| Formula | Space group | Case | Functional | Remark | Result |
|---|---|---|---|---|---|
| rhombohedral Ga2Al3N3P2 | R3m, rhombohedral | - | r²SCAN+D3(BJ)-ATM | - | mean density of states in a window of roughly ±0.4 eV centred on E_F 0.059 states/eV per atom |
| hexagonal chromium indium aluminum carbide (Cr4InAlC2) | P-6m2, hexagonal | (11-20)-oriented surface, 4.3 Å thin film | DFT (PBEsol) | - | workfunction 4.13 eV |
| tetragonal intermetallic AgAl8(001) slab | I4/mmm, tetragonal | 8.0 Å thin film | HSE06 hybrid DFT | - | mean density of states in a window of roughly ±0.2 eV centred on E_F 0.397 states/eV per atom |
| triclinic lead tin selenide (Pb7SnSe8) | P-1, triclinic | V_{Pb}[0] (site 2 of 4), vs. pure elements, 32 atoms/cell | r²SCAN+rVV10+SOC | doubtful: it includes the strain energy of another functional's geometry | formation enthalpy 1.51 eV |
| V2CSi | P63/mmc | neutral Si vacancy, 32-atom cell | HSE06 hybrid DFT | - | mean density of states in a window of roughly ±0.4 eV centred on E_F 0.386 states/eV per atom |
| tetragonal intermetallic WNi3Zn2 | P4/mmm, tetragonal | - | DFT (PBEsol) | - | average volume per atom 12.0 Å3/atom |
| hexagonal magnesium copper aluminum germanide (Mg3CuAl3Ge2) | P-62m, hexagonal | (10-10)-oriented surface, 17.4 Å thin film | DFT (PBEsol) | - | mean density of states in a window of roughly ±0.2 eV centred on E_F 0.255 states/eV per atom |
| hcp nickel | P6_3/mmc, hexagonal | Au_{Ni}, 1 of 36 replaced | PBEsol+DMFT | - | largest lasting magnetic moment of any d shell in the paramagnetic regime 0.350 Bohr magnetons; instantaneous d-shell moment (maximum over sites) 1.044 Bohr magnetons |
| rhombohedral yttrium hafnium nitride (YHfN2) | R-3m, rhombohedral | (11-20)-oriented surface, 8.2 Å thin film | DFT (PBEsol) | - | mean density of states in a window of roughly ±0.2 eV centred on E_F 0.415 states/eV per atom |
| CoAuSn6 | R-3 | - | HSE06 hybrid DFT | doubtful: it includes the strain energy of another functional's geometry | formation energy 0.13 eV atom⁻¹ |
| intermetallic Y2Pd2In | - | (100) thin film, film thickness ~8 Å | HSE06 hybrid DFT | - | workfunction 3.03 eV |
| PtNi5Al6 | Cmmm | neutral Ni vacancy (site 3 of 3), 36-atom cell, from the pure elements | PET-OMat-S (machine-learned potential) | - | formation enthalpy 0.94 eV |
| monoclinic intermetallic In3SnBi(110) slab | C2/m, monoclinic | 8.3 Å thin film | HSE12s+SOC | - | calculated band gap 0.00 eV |
| ScNbGe | - | (001) film, about 7 Å thick (on the ordered crystal's own axes), with Sb for the outermost Sc | HSE06 hybrid DFT | - | calculated band gap 0.00 eV |
| orthorhombic vanadium selenide (VSe5) | Cmcm, orthorhombic | freestanding sheet, 2-layer slab | DFT-LDA | - | net magnetization 0.16 Bohr magnetons per atom |
| Pb3SnS4 | R-3m | (10-10) surface, 6.0 Å film | DFT (PBEsol) | - | valence band maximum below the vacuum level 4.34 eV |
| cubic intermetallic ScHfRuCo | F-43m, cubic | - | LDA (VWN) | - | mean density of states in a window of roughly ±0.4 eV centred on E_F 0.497 states/eV per atom |
| monoclinic intermetallic Ta2TiVFe2 | C2/m, monoclinic | - | HISS | - | mean density of states in a window of roughly ±0.4 eV centred on E_F 0.402 states/eV per atom |
| TiTaNbMo6 | P312 | - | r²SCAN+rVV10 | doubtful: it includes the strain energy of another functional's geometry | formation energy -0.10 eV atom⁻¹ |
| hexagonal intermetallic Ca3Mg4(0001) slab | P6_3/m, hexagonal | 10.9 Å thin film | DFT (PBEsol) | - | E_surf 0.58 J m-2 |
| cubic intermetallic Nb9Mo7 | Pm-3m, cubic | Hf_{Mo} (site 2 of 3), 1 of 14 replaced | HSE06 hybrid DFT | - | substitutional energy 0.82 eV |
| tetragonal intermetallic TiTa2Ru5Al2 | P4/mmm, tetragonal | Fe_{Ru} (next to 8 Al), dopant: Fe, 4% | DFT-LDA | - | mean density of states in a window of roughly ±0.4 eV centred on E_F 0.464 states/eV per atom |
| tetragonal intermetallic TiIrRhIn | I-4m2, tetragonal | Sc_{Ti}, 1 of 8 replaced | HSE06 hybrid DFT | - | mean density of states in a window of roughly ±0.4 eV centred on E_F 0.216 states/eV per atom |
| tetragonal intermetallic ScRhPtSn | I-4m2, tetragonal | - | r²SCAN+D3(BJ) | - | average volume per atom 16.6 Å3/atom |
| tetragonal magnesium nickel phosphide (MgNiP) | P4/nmm, tetragonal | (100)-oriented surface, 5.6 Å thin film | DFT (PBEsol) | - | workfunction 4.23 eV |
| monoclinic intermetallic Pd3InSn(100) slab | C2/m, monoclinic | 19.4 Å thin film | HSE06 hybrid DFT | doubtful: it includes the strain energy of another functional's geometry | E_surf 0.89 J m-2 |
| tetragonal intermetallic W2Rh9Zn | P4/mmm, tetragonal | Ga_{Zn}, 1 of 4 replaced | r2SCAN meta-GGA | - | substitutional energy -0.69 eV |
| rhombohedral titanium aluminum carbide (Ti2AlC) | R3m, rhombohedral | V_{Al}[0], vs. pure elements, 64 atoms/cell | r2SCAN meta-GGA | - | formation enthalpy 2.81 eV |
| monoclinic Cu2HgSiSe2Te2 | C2, monoclinic | Br_{Te}, 1 of 8 replaced | r2SCAN meta-GGA | - | lattice constant a 12.53 Å; unit cell dimension b 6.051 Å; unit-cell parameter c 6.066 Å; avg. dopant–NN distance (4 neighbors) 3.015 Å; volume change per atom 1.461 % |
| trigonal neptunium trihydride | P-3m1, trigonal | - | PBEsol+D3(BJ)-ATM | - | mean density of states in a window of roughly ±0.4 eV centred on E_F 1.086 states/eV per atom; maximum atom-resolved spin moment 2.738 Bohr magnetons |
| orthorhombic BaAg2GeS4(001) slab | I222, orthorhombic | 15.9 Å thin film | DFT (PBEsol) | - | E_surf 0.33 J m-2 |
| Sc2Zn | I4/mmm | (100) surface, 4.9 Å film | DFT-LDA | - | mean density of states in a window of roughly ±0.2 eV centred on E_F 1.533 states/eV per atom |